{"formula": "alpha-aluminum(III) oxide", "sg": "R-3c", "case": "Fe atom occupying an Al lattice site (FeAl), charge 0, spin 5/2, about C3 symmetry, nucleus: Al with 6 O at 1.85 to 1.97 Å, 3.56 Å from the atom with the most spin, mean of 3 alike", "xc": "HSE06 hybrid DFT", "remark": "the isotropic part lacks core polarization", "principal ²⁷Al hyperfine coupling of smallest magnitude [MHz]": 0.25, "intermediate-magnitude principal value of the ²⁷Al hyperfine tensor [MHz]": 0.41, "largest-magnitude principal component of A(²⁷Al) [MHz]": 1.79}
{"formula": "wurtzite aluminium nitride", "case": "interstitial Al (Al_i), charge 0, spin 1/2, about Cs symmetry, nucleus: Al with 4 N at 1.87 to 1.91 Å, 2.83 Å from the atom with the most spin", "xc": "HSE06 hybrid DFT", "remark": "the isotropic part lacks core polarization", "principal ²⁷Al hyperfine coupling of smallest magnitude [MHz]": 16.9, "intermediate-magnitude principal value of the ²⁷Al hyperfine tensor [MHz]": 17.1, "largest-magnitude principal component of A(²⁷Al) [MHz]": 20.2}